Within DFT-PBEsol, D03 Fe3Ga is found to have a formation energy of -0.13 eV per atom.
Within DFT-PBEsol, Sc2Al3 [P4/m, #83] is found to have a formation energy of -0.44 eV per atom.
Within WC, ordered HfIn0.5Ga0.5 [P4/mmm, #123] (remark: without LO-TO splitting) is found to have a highest zone-center phonon of 215 cm⁻¹.
Within DFT (r2SCAN), Cu5Al [F-43m, #216] is found to have a volume of 12.5 Å³ per atom.